| Compound | Space group | Method | Result |
|---|---|---|---|
| Mg4ZnO4(OH)2 | P-3m1 | r2SCAN+rVV10 | energy of formation -2.4 eV per atom |
| cotunnite (PbCl2) | Pnma | a fit to the RPA's screening (on r2SCAN's bands) | inverse range of the screening 1.25 Å⁻¹ |
| thallium manganese fluoride TlMnF4 | C2/c, #15 | r2SCAN+U+rVV10 | volume 15 Å³ per atom |
| Ti-Fe-Co-Al compound TiFeCo3Al3 | R3m, #160 | DFT-PBE | net moment 0.0 μB per atom |
| lithium thallium oxide LiTlO2 | I4_1/amd, #141 | r2SCANh | theoretical least direct gap 2.48 eV; density 8.56 g/cm³ |
| Ni-Au-Ga compound Ni2Au7Ga3 | P4/mmm, #123 | DFT-r2SCAN | bulk modulus 155 GPa |
| MnGaSb2O6 | P-1, #2 | DFT-HSE06 | theoretical least direct gap 3.00 eV |
| thorium neptunium silicide Th2NpSi2 | P4/mbm, #127 | DFT-r2SCAN | largest atomic moment 3.97 μB; magnetisation 0.00 T; size of the spin polarisation at Fermi level 0.0 %; lead of parallel spins over the best other order -47 meV per magnetic atom |
| thallium thorium chloride Tl2ThCl6 | C2/c, #15 | r2SCAN+rVV10 | density 5.74 g/cm³; energy above competing phases -46 meV/atom; cohesive energy 4.13 eV/atom |
| half-Heusler LiMgSb | - | DFT-r2SCAN | energy of formation -0.5 eV per atom |
| sodium thorium tin sulfide Na2ThSnS4 | P2/m, #10 | DFT-r2SCAN | volume 25 Å³ per atom |
| barium manganese arsenide BaMnAs2 | Imm2, #44 | DFT-HSE06 | band gap by HSE06 0.35 eV |